monoclinic Pb4SeS2Te (C2/m, no. 12) was studied in HSEsol, where its shear modulus (Hill average) equals 31.33 GPa, its Young's modulus (Hill average) equals 79.18 GPa, its highest zone-centre vibration of the computed cell equals 190.7 cm⁻¹, its energy of mixing from Pb4S3Te and Pb4Se3Te in the C2/m structure equals -2.016 meV/atom, its Poisson's ratio (Hill average) equals 0.264 and its longitudinal speed of sound in a polycrystal equals 3.467 km/s.